DFT results

At the r²SCAN level, fluorine on an interstitial interface site of an Y3Si5(0001) film on Si(111) (1.3×10¹⁴ per cm²) (remark: an idealized interface; this method failed its lab check) shows an E(impurity at interface) − E(impurity in bulk Si) of -3.50 eV, a segregation energy E_seg from the Y3Si5 interior of -1.01 eV, a partition energy ΔE_part (Y3Si5 − Si) of -2.49 eV and an n-SBH shift relative to the undoped interface of -0.01 eV.
At the HSE level, interstitial O at the NiGe(001)/Ge(001) interface (1.03×10¹⁴ per cm²) (remark: another sort of site lies lower; the contact is strongly strained; an idealized interface; the same calculation in r2SCAN failed its lab check) shows an E(impurity at interface) − E(impurity in bulk Ge) of -1.01 eV, a segregation energy E_seg from the NiGe interior of -2.50 eV and a partition energy ΔE_part (NiGe − Ge) of 1.50 eV.